| Formula | Case | Functional | Remark | Result |
|---|---|---|---|---|
| cubic Y2O3 | substitutional cobalt on the yttrium site (Co_Y), charge -2, spin 1, on the Y site with 6 O at a mean 2.28 Å, about C1 symmetry | PBEsol on HSE06 geometries | - | combined contribution of all cobalt atoms to the net spin magnetisation 1.97 electrons; combined contribution of all oxygen atoms to the net spin magnetisation 0.10 electrons; combined contribution of all yttrium atoms to the net spin magnetisation -0.07 electrons |
| hexagonal La2O3 | substitutional cobalt on the lanthanum site (Co_La), charge +1, spin 5/2, about C3v symmetry | r2SCAN on HSE06 geometries | - | combined contribution of all cobalt atoms to the net spin magnetisation 3.13 electrons; combined contribution of all lanthanum atoms to the net spin magnetisation 0.04 electrons; combined contribution of all oxygen atoms to the net spin magnetisation 1.83 electrons |
| rutile TiO2 | substitutional cobalt on the titanium site (Co_Ti), charge 0, spin 1/2, about C1 symmetry | PBEsol on HSE06 geometries | a lower, rearranged state exists | combined contribution of all cobalt atoms to the net spin magnetisation 0.68 electrons; combined contribution of all oxygen atoms to the net spin magnetisation 0.35 electrons; combined contribution of all titanium atoms to the net spin magnetisation -0.03 electrons |